Calculated properties

monoclinic Mg3Ni2Al2O8 (space group C2/m, monoclinic) was studied in r²SCAN+U, where its maximum altermagnetic splitting ΔE_max equals 0.57 eV, its mean altermagnetic spin-splitting energy ⟨ΔE⟩ equals 0.095 eV and its energy of the lowest non-altermagnetic order relative to the lowest altermagnetic order equals 34.5 meV per magnetic atom.

monoclinic NaLiBa2F6 (space group P2_1/c, monoclinic) was studied in HSE06, where its calculated VBM–CBM gap equals 9.02 eV.

D03 Fe3Co (space group Fm-3m) was studied in r2SCAN, where its net magnetization equals 2.43 μB/atom. As measured, Fe3Co (phase not stated) has a saturation moment per atom of 2.5 μB (approximate peak value of Fe-Co alloys near this composition).

monoclinic LiLaSiO4 (space group P2_1/c, monoclinic) was studied in r2SCAN, where its net magnetization equals 0.00 μB/atom.

Within PBEsol+DMFT at 600 K, Ba4Mn3N6 (space group Pbcn) (double counting: following, kelvin: 600) is found to have a percentage of magnetic-ion-derived states at the poorer edge of the DMFT gap E_g, reported as 0 if E_g is zero or set by a wide band of 0.0 %.

monoclinic Sr2ReO5 (space group C2/m, monoclinic) was studied in r2SCAN, where its formation energy equals -2.61 eV atom⁻¹.

Within r2SCAN, cubic SmAg6In (space group Fm-3m, cubic) (remark: 4f moments left out) is found to have a net magnetization of 0.00 μB/atom.

monoclinic AgAsH4S4 (space group C2, monoclinic) was studied in HSE06, where its calculated VBM–CBM gap equals 2.46 eV.

Within r²SCAN+rVV10, Cs2IrO3 (space group Immm) is found to have a density of 6.61 g cm⁻³, an energy relative to competing phases of 45 meV atom⁻¹, a cohesive energy of 4.25 eV atom⁻¹ and a total density of states (TDOS) at E_F of 0.19 per eV per atom.

Within r²SCAN+U, Sr4Fe4O11 (space group Cmmm) is found to have a formation energy of -2.29 eV atom⁻¹.

orthorhombic Mn11SiO24 (space group Pmmm, orthorhombic) was studied in r²SCAN+U, where its shear modulus equals 126.8 GPa and its Young's modulus equals 326 GPa.

cubic CsInBr3 (space group Fm-3m, cubic) was studied in r2SCAN, where its density equals 4.23 g cm⁻³, its energy relative to competing phases equals 22 meV atom⁻¹ and its cohesive energy equals 2.84 eV atom⁻¹.

trigonal Ca4U2O9 (space group P-3c1, trigonal) was studied in r2SCAN, where its volume per atom equals 14.9 A^3/atom.

pyrite-type NiS2 (space group Pa-3) was studied in r²SCAN+rVV10, where its formation energy equals -0.46 eV atom⁻¹. Experimentally, it has a formation enthalpy of -34 kcal/mol (298 K).

Within r²SCAN+U+rVV10, monoclinic Li5Cr2O7 (space group C2/c, monoclinic) is found to have a net magnetization of 0.00 μB/atom.

cubic InIrF6 (space group Fm-3m, cubic) was studied in r2SCAN, where its shear modulus equals 38 GPa and its Young's modulus equals 102 GPa.